Computed values

HSE06 on r²SCAN geometries gives an O atom (bonded to 2 In and 1 Zn; 2.88 Å from the defect) at an O vacancy holding one H (charge -1; as H on metal; the missing O was bonded to 1 Ga and 3 Zn; nearest metals Zn at 2.0 Å, Ga at 2.2 Å, Zn at 2.5 Å, Zn at 2.5 Å and Zn at 2.7 Å) in amorphous InGaZnO4 of low density (5.53 g/cm³) (remark: such values missed their lab check; a learned potential made the glass; it may ionize in a larger cell; metals trap two of the electrons, and in HSE06 such forms are almost never as stable as charge +1) a NQCC C_Q for ¹⁷O of 5.18 MHz.